Calculations on a neutral Mo-on-Te antisite (site 1 of 3) in MoSTe (P3m1) (36-atom cell) with r2SCAN+rVV10 yield a largest shift of a host atom of 0.076 Å.
With r²SCAN, we obtain for a neutral Sc interstitial in ScGaAlN3 (Cmc21) (24-atom cell) a largest shift of a host atom of 0.916 Å.
Calculations on a neutral K interstitial in K2CdSnS4 (#5) (32 atoms per supercell) with HSE06 yield a largest shift of a host atom of 0.903 Å.
With r²SCAN, we obtain for a neutral As interstitial in Ga4N2PAs (#8) (32 atoms per supercell) a largest shift of a host atom of 3.479 Å.
Calculations on a neutral Te interstitial in Sn2Ge6Se7Te (#6) (32 atoms per supercell) with r2SCAN+rVV10 yield a largest shift of a host atom of 1.255 Å.
Calculations on a neutral In interstitial in MgZr5In6 (#2) (24 atoms per supercell) with r²SCAN yield a largest shift of a host atom of 2.309 Å.
With r²SCAN, we obtain for a neutral C interstitial in Hf5Ti2C7 (#2) (42 atoms per supercell) a largest shift of a host atom of 0.465 Å.
With r²SCAN, we obtain for the neutral B interstitial in Y6C3Se2 (#12) (33 atoms per supercell) a largest shift of a host atom of 0.710 Å.
With r²SCAN, we obtain for a neutral Co-on-Fe antisite in Fe2Co3Ge (P-3m1) (36-atom cell) a largest shift of a host atom of 0.067 Å.
Calculations on the neutral H interstitial in Ga7AlP8 (#6) (32 atoms per supercell) with r²SCAN yield a largest shift of a host atom of 0.527 Å.
With r²SCAN, we obtain for the neutral Ar interstitial in FeZnSnO4 (#74) (28 atoms per supercell) a largest shift of a host atom of 0.278 Å.
With r²SCAN, we obtain for the neutral B interstitial in CaIn3 (#194) (24 atoms per supercell) a largest shift of a host atom of 0.194 Å.
With r²SCAN, we obtain for a neutral Al interstitial in Nb4AlC2As (#187) (32 atoms per supercell) a largest shift of a host atom of 0.908 Å.
Calculations on the neutral H interstitial in Hf4Nb2Al3C3 (#15) (24 atoms per supercell) with r²SCAN yield a largest shift of a host atom of 0.293 Å.
Calculations on the neutral H interstitial in Ti2RuAl3 (#194) (36 atoms per supercell) with r²SCAN yield a largest shift of a host atom of 0.113 Å.
With r²SCAN, we obtain for the neutral F interstitial in wurtzite-stannite Cu2MnGeSe4 (32 atoms per supercell) a largest shift of a host atom of 0.260 Å.
Calculations on a neutral Y interstitial in Y2Au2In (#127) (30 atoms per supercell) with r²SCAN yield a largest shift of a host atom of 0.977 Å.
Calculations on a neutral Si interstitial in barium disilicide (#212) (24 atoms per supercell) with r²SCAN yield a largest shift of a host atom of 1.261 Å.
Calculations on the neutral Ar interstitial in Tl2ZrSe3 (#11) (24 atoms per supercell) with HSE06 yield a largest shift of a host atom of 0.446 Å.
With r²SCAN, we obtain for a neutral P interstitial in CuGe2P3 (#44) (30 atoms per supercell) a largest shift of a host atom of 0.802 Å.
With HSE06, we obtain for a neutral K monovacancy in K2BaMnV2O8 (#164) (28 atoms per supercell) a largest shift of a host atom of 0.578 Å.
Calculations on a neutral He interstitial in Mg14InBi (P-6m2) (48-atom cell) with r²SCAN yield a largest shift of a host atom of 0.313 Å.
With r²SCAN, we obtain for a neutral As interstitial in Al2AsBi (#122) (32 atoms per supercell) a largest shift of a host atom of 1.395 Å.
With HSE06, we obtain for the neutral H interstitial in cubic barium fluoride (24 atoms per supercell) a largest shift of a host atom of 0.012 Å.